LaAuIn (P-62m) | r2SCAN | percent a-axis strain at 1% volumetric strain 0.40 | percentage change in lattice constant c for a volume change of 1% 0.20
monoclinic BaHf₂O₅ (C2/m) | r2SCAN | percent a-axis strain at 1% volumetric strain 0.33 | axial strain εb (%) at a volume strain of 1% 0.15 | percentage change in lattice constant c for a volume change of 1% 0.48
trigonal CrHoO₆Te (P3̄1c) | r²SCAN+U | percent a-axis strain at 1% volumetric strain 0.23 | percentage change in lattice constant c for a volume change of 1% 0.54
K2CdAu4S4 (Ibam) | r2SCAN | percent a-axis strain at 1% volumetric strain 0.18 | axial strain εb (%) at a volume strain of 1% 0.51 | percentage change in lattice constant c for a volume change of 1% 0.31
monoclinic indium niobate | r2SCAN | percent a-axis strain at 1% volumetric strain 0.25 | axial strain εb (%) at a volume strain of 1% 0.43 | percentage change in lattice constant c for a volume change of 1% 0.32
1T-HfS2 (P-3m1) | r²SCAN+rVV10 | percent a-axis strain at 1% volumetric strain 0.12 | percentage change in lattice constant c for a volume change of 1% 0.75
orthorhombic AsFeNb (Pnma) | r2SCAN | percent a-axis strain at 1% volumetric strain 0.25 | axial strain εb (%) at a volume strain of 1% 0.28 | percentage change in lattice constant c for a volume change of 1% 0.48
YMgAg (P-62m) | r2SCAN | percent a-axis strain at 1% volumetric strain 0.35 | percentage change in lattice constant c for a volume change of 1% 0.30